Simulation summary

[HSE06] hexagonal lanthanum oxide, yttrium incorporated on the lanthanum sublattice next to zirconium incorporated on the lanthanum sublattice, charge 0, spin 1/2, about Cs symmetry, nucleus: La with 7 O at 2.38 to 2.68 Å, 4.0 Å from the atom with the most spin, mean of 2 alike (remark: this charge is never the stable one; the isotropic part lacks core polarization): principal ¹³⁹La hyperfine value (smallest in size) = 15.7 MHz, principal ¹³⁹La hyperfine value (middle in size) = 16.5 MHz, principal ¹³⁹La hyperfine value (largest in size) = 17.4 MHz